InGa3N2As2 (P3m1, trigonal), neutral V(As) defect (next to 3 Ga and 1 In), 32-atom host supercell; r²SCAN+D4 (remark: doubtful); net spin moment of the cell 0.222 μB; largest spin moment on one atom 0.023 μB
Ti4Cu2O (Fd-3m), Zn substituting for Cu, 1 in 8; HSE06; net spin moment of the cell 7.308 μB; largest spin moment on one atom 0.599 μB